First-principles data

* In vacancy near the HfO2/InAs(001) interface with In termination, 0.2 Å into the InAs from interface 2, the lower cation-terminated (001) face of InAs against HfO2, at a site bonded to 2 As + 3 O: HSE06 (remark: one site in one model; one charge is only metastable; includes a wider rearrangement of the stack; the carrier is trapped on other atoms nearby; the defect moves or rebonds away from this site; not converged with the cell's size; this method missed its lab check; includes rebonding) vertical transition level relative to the valence band maximum of InAs, q = 0 → +1 0.28 eV, E_relax after vertical transition (0 → +1) 1.10 eV, ΔQ between the relaxed geometries of charge states +1 and 0 18.1 amu^½ Å